Calculated properties

MgPtCuIn in F-43m, (110) surface, 4.5 Å film
functional: r2SCAN+SOC
vacuum work function: 3.8 eV

AuCu5 in Cmmm, (100) surface, 7.3 Å film
functional: HSE06
remark: doubtful: the k-mesh, or the interpolation on it, may be too coarse
vacuum work function: 4.4 eV

(10-11)-oriented Ca4S3 surface in R-3m, slab thickness = 6.8 Å
functional: r2SCAN
vacuum work function: 3.6 eV

(001)-oriented V10Mo surface in C2/m, slab thickness = 5.6 Å
functional: r2SCAN+SOC
vacuum work function: 3.7 eV

La2Au in Pnma, (001) surface, 9.4 Å film
functional: SG4
vacuum work function: 2.4 eV

(100)-oriented CaMg5Cu2 surface in Immm, slab thickness = 10.2 Å
functional: PBEsol
vacuum work function: 3.5 eV

(10-10)-oriented MnIr3Al2 surface in P-3m1, slab thickness = 7.3 Å
functional: optB88-vdW
vacuum work function: 4.7 eV

(100)-oriented HfCo2Al5 surface in I4/mmm, slab thickness = 3.9 Å
functional: HSE06
vacuum work function: 4.3 eV

(110)-oriented Ta5Mo surface in P4/mmm, slab thickness = 9.2 Å
functional: HISS
vacuum work function: 5.1 eV

(101)-oriented Fe5Ir surface in P4/mmm, slab thickness = 10.7 Å
functional: r2SCAN+rVV10
vacuum work function: 4.2 eV

Y2IrGe, slab model of the (010) surface, thickness ≈ 8 Å, indices referred to the ordered cell, Rh substituted for the outermost Ir
functional: LDA
vacuum work function: 3.4 eV

(010)-oriented MgPtPd4 surface in Cmmm, slab thickness = 17.4 Å
functional: HSE06
vacuum work function: 4.9 eV

(001)-oriented Mn2Pd3Au6 surface in C2/m, slab thickness = 9.8 Å
functional: PBEsol+SOC
vacuum work function: 5.0 eV

Y3Pd2Al in P4/mmm, (110) surface, 9.8 Å film
functional: PBEsol
vacuum work function: 3.3 eV

(010)-oriented BaPtBi3 surface in Pmn2_1, slab thickness = 19.6 Å
functional: r2SCAN+D3(BJ)
vacuum work function: 3.2 eV

Ti4AlSb, slab model of the (110) surface, around 10 Å in thickness, indices relative to the ordered structure's axes
functional: PBEsol
vacuum work function: 3.1 eV

(010)-oriented SrAuGa2Sn surface in Imm2, slab thickness = 9.3 Å
functional: PBEsol
vacuum work function: 3.9 eV

(110)-oriented NiAu4Cu5 surface in P4/mmm, slab thickness = 7.9 Å
functional: HSE06
vacuum work function: 4.8 eV

(110)-oriented Mg2La3In surface in P4/mmm, slab thickness = 11.0 Å
functional: MS1
vacuum work function: 3.2 eV

(11-20)-oriented Ti4SnN2O surface in P-6m2, slab thickness = 7.6 Å
functional: LDA
vacuum work function: 3.6 eV

(110)-oriented ZrAgAl surface in Cmcm, slab thickness = 9.1 Å
functional: r2SCAN+SOC
vacuum work function: 3.3 eV

(11-20)-oriented Cr2Mn surface in P-3m1, slab thickness = 9.8 Å
functional: PBEsol
vacuum work function: 5.0 eV

(110)-oriented Hf3Ru2Ni surface in P4/mmm, slab thickness = 9.0 Å
functional: r2SCAN
vacuum work function: 4.3 eV

(100)-oriented Ni5Ge surface in Cmmm, slab thickness = 7.1 Å
functional: HSE06
remark: doubtful
vacuum work function: 4.5 eV